Calculated properties

| compound | symmetry | case | method | remark | result |
|---|---|---|---|---|---|
| β-trisilicon tetranitride | - | vacant N site paired with a Si-on-N antisite defect, charge +1, spin 1/2, on the N site with 3 Si at a mean 1.73 Å and the N site with 3 Si at a mean 1.74 Å, about C1 symmetry, nucleus: Si with 2 N at 1.79 to 1.82 Å and 1 Si at 2.22 Å, 2.62 Å from the atom with the most spin | r2SCAN on HSE06 geometries | - | Voronoi atomic spin population ρ 0.160 electrons |
| bixbyite indium sesquioxide | #206 | vanadium dopant on an In site, on the In site with 6 O neighbours at a mean 2.19 Å, net spin 0 μB at charge +2 and 1 μB at charge +1 | DD-r2SCAN | the host also self-traps holes; such barriers missed their lab check, and real ones can be far lower | classical thermal barrier for hole capture from the 1D configuration-coordinate model, starting charge state +1 0.19 eV; Marcus hole-capture barrier, q = +1 0.09 eV |
| c-elemental silicon | - | substitutional C paired with substitutional Au, net spin 1 μB at charge 0 and 2 μB at charge -1 | r²SCAN | the spin is unsure; other motions may carry the capture; such barriers missed their lab check, and real ones can be far lower | Marcus hole-capture barrier, q = -1 0.44 eV |
| scission of surface-bound CCHC into surface-bound CHC and a carbon adatom on Ni(111) | - | - | RPBE//rev-vdW-DF2 | not checked against measurements | ΔEr (each adsorbed species calculated separately) 0.34 eV |
| the gas-phase dissociative ionization e⁻ + BCl(OEt) → BCl + OEt⁺ (rearranged) + 2 e⁻ | - | - | PBE0-D3(BJ)//ωB97X-D3(BJ) | not checked against measurements | minimum energy thermochemically required for the reaction at 0 K 10.67 eV |
| gaseous W(CO)4⁺ | - | doublet, cation of: tetracarbonyltungsten | B2GP-PLYP-D3(BJ)//ωB97X-D3(BJ) | - | relative electronic energy of the quartet state (doublet = 0) 0.48 eV |
| a-InGaZnO4 at a low density of 5.53 g/cm³ | - | O atom (bonded to 1 In, 1 Ga and 1 Zn; 2.65 Å from the defect) at interstitial H (charge -1; as a hydroxyl; nearest metals Zn at 2.4 Å, In at 2.5 Å, In at 2.5 Å, In at 2.6 Å and Ga at 2.9 Å) | r²SCAN | such values missed their lab check; a learned potential made the glass; it may ionize in a larger cell; metals trap two of the electrons, and in HSE06 such forms are almost never as stable as charge +1 | ¹⁷O quadrupolar coupling constant C_Q 4.18 MHz; electric-field-gradient (EFG) asymmetry η 0.29 |
| gas-phase dissociative ionization e⁻ + EtCOOH → CH3CH2CO + OH⁺ + 2 e⁻ | - | parent molecule: propionic acid | r2SCAN-D4//ωB97X-D3(BJ) | - | minimum energy thermochemically required for the reaction at 0 K 17.52 eV |
| ZrO2:Sr (Pca2₁, 3.12% cation-site substitution, 1.56% of O sites vacant for charge balance) | - | (111) film at -2% biaxial strain, one quasi-random Zr31SrO63 cell, uniform polarization reversal with oxygen crossing the cation planes, through Pbcm | LDA | the same calculation in r2SCAN+rVV10 missed its lab check; real films switch at far lower fields | ideal coercive field from the steepest point of the switching energy profile, forward 14.7 MV/cm; homogeneous-switching coercive field from the path's steepest slope, backward 17.3 MV/cm |
| excess Na atom in borophosphosilicate glass with B/Si = 3/14 and P/Si = 2/14 | - | charge +1, Fermi level at mid-gap, mean over cells' lowest sites | r²SCAN | not checked against measurements; the glass is a bond-switching model | solution energy referenced to bulk Na -2.38 eV; solution energy relative to a free Na atom -3.46 eV |
| surface reaction Al(C2H5)3I_ads → Al(C2H5)2I_ads + C2H5_ads on Al3Ti(110), Al termination | - | - | rev-vdW-DF2 | this method missed its lab check; the saddle is mainly another motion than the bond's breaking | barrier height from the adsorbed reactant to the transition state 0.35 eV |
| amorphous oxide of In and Zn in the atomic ratio 5:1 | - | O atom (bonded to 3 In at 2.13 to 2.20 Å), defect-free, quenched sample 1 | LAK on r2SCAN geometries | such values missed their lab check; a learned potential made the glass | ¹⁷O quadrupolar coupling constant C_Q 1.93 MHz |